Simulation summary

At the RPBE//r2SCAN+rVV10 level, the ligand transfer F* + Zn(CH3)2 → CH3* + ZnF(CH3), which hands CH3 to a top Si atom (originally bonded to 3 O and 1 F) on α-cristobalite SiO$_{2}$(101), θ(F) = 4.9 nm⁻² (1.63 nm² cell) (remark: not checked against measurements) shows a reactant adsorption energy before reaction (negative means binding) of 0.28 eV, a reaction energy from the separated reactants to the separated products of 0.22 eV, a reaction energy from the separated reactants to the adsorbed products, before desorption of 0.34 eV and a ΔE$_{des}$ of the gaseous product of -0.12 eV.

At the rev-vdW-DF2//r2SCAN+rVV10 level, the reaction SiHCl3(g) → SiHCl2* + Cl* (dissociative adsorption; the two halves go to facing atoms of two dimer rows) at whichever two nearby dimer atoms give the lowest path (bare Si and bare Si) on clean silicon-terminated germanium (001) surface, 2×1 (2.56 nm² cell) (remark: not checked against measurements) shows a reactant adsorption energy (negative if bound) of -0.42 eV, a product energy referenced to the separated reactants of -1.67 eV and a reaction energy relative to the separated reactants, product at the best site found of -2.20 eV.

At the HSE06-D3(BJ)//r2SCAN+rVV10 level, the etch step (*Si)2(*SiH)SiF + HF(g) → (*Si)(*SiH)SiF2 + *SiH (HF breaking the Si-Si back bond) on Si(100)-(2×1), with one H on each dimer atom (1.18 nm² cell) (remark: not checked against measurements) shows a reactant adsorption energy before reaction (negative means binding) of -0.33 eV and an energy of reaction, separated reactants to product of -0.64 eV.

According to rev-vdW-DF2//r2SCAN+rVV10, the reaction GeH4(g) → GeH3* + H* (dissociative adsorption) at the two atoms of one dimer (bare Ge and bare Ge) on otherwise Cl-terminated Ge(001)-(2×1) (2.56 nm² cell) (remark: not checked against measurements) has a reactant adsorption energy (negative if bound) of -0.59 eV and a reaction energy relative to the separated reactants, product at the best site found of -1.48 eV.